amorphous HfSiO4, reaction Si-O + HCl → Si-Cl + H-O of one molecule with one Si-O bond, at one 1.57 Å bond picked for a low transition state, with the attacked Si bonded to 4 O, and the leaving O to 1 Si and 1 Hf at an angle of 163° to the bond; r2SCAN+rVV10 (remark: this method missed its lab check on reaction energies; a learned potential made the glass; other bonds change too; the search is unsure in glasses with a metal; the molecule splits at another bond first; the attacked bond doesn't fully break); overall reaction energy from the free gas molecule and guest-free glass to the product (negative if downhill) 0.58 eV
Hf(NH)F₂(a) → HfF₂(a) + NH(a), HfN(100), Hf/N termination; rev-vdW-DF2 (remark: this method puts whole depositions too far uphill); energy change of the surface reaction, each species adsorbed on its own 1.44 eV
reaction HI* + O* → OH* + I* on Al-terminated D023-ZrAl3(110); rev-vdW-DF2 (remark: not checked against measurements); energy change of the surface reaction, each species adsorbed on its own -1.40 eV
AlCl₃* → AlCl₂* + Cl* on Al/Cu-terminated η2-CuAl(001) (axes b < c < a); r2SCAN+rVV10//rev-vdW-DF2 (remark: this method puts whole depositions too far uphill); energy change of the surface reaction, each species adsorbed on its own 0.25 eV
surface reaction Mo(PF₃)₆_ads → Mo(PF₃)₅_ads + PF₃_ads on Mo₅Si₃(110), Si termination; r2SCAN+rVV10//rev-vdW-DF2 (remark: this method puts whole depositions too far uphill); energy change of the surface reaction, each species adsorbed on its own -1.07 eV
surface reaction cyclo[CCHCHCHCHCH](ads) → cyclo[CCCHCHCHCH](ads) + H(ads) on Ir(100); RPBE//rev-vdW-DF2 (remark: not checked against measurements); energy change of the surface reaction, each species adsorbed on its own -0.43 eV
Pd(111) with 1.0 Br/nm² on the terrace, etch step *Pd + *Br → PdBr(g) (the Pd is an adatom, and takes Br from the terrace), periodic surface cell, 1.05 nm² in area; r2SCAN+rVV10 (remark: not checked against measurements; r2SCAN+rVV10's magnetism here may be an artefact; the open-shell product is less sure); reaction energy including product desorption 3.61 eV; desorption energy (E_des) of the gas-phase product 3.60 eV
the reaction SiH4* → SiH3* + H* on Si-terminated Mo3Si(110) precovered with 8.9 Cl per nm², 1.35 nm² cell; RPBE//rev-vdW-DF2 (remark: not checked against measurements; the layer rearranges into a higher form than its reference, and a lower one may exist); energy change of the surface reaction, each species adsorbed on its own 1.43 eV